First-principles data

DFT (PBEsol) predicts that diffusion of the pair of substitutional P and a vacancy on Ti sites along the (113) twin boundary in C54 TiSi2 (axes ordered a < b < c) (remark: not checked against measurements; the defect's lowest form includes an antisite, and might come apart) has a segregation energy of the defect from the TiSi2 lattice interior (negative = trapped at the boundary) of -4.34 eV.